With r²SCAN, we obtain for NbMo8 (I4/mmm) (+0.5% biaxial strain in the (001) plane) an a of 9.545 Å, a c-axis lattice parameter of 3.156 Å, a ρ_calc of 9.938 g cm⁻³, an average nearest-neighbor distance ⟨d_NN⟩ of 2.722 Å, a minimum distance from Mo to its nearest neighbors of 2.696 Å and a d_max from Mo to its first coordination shell of 2.774 Å.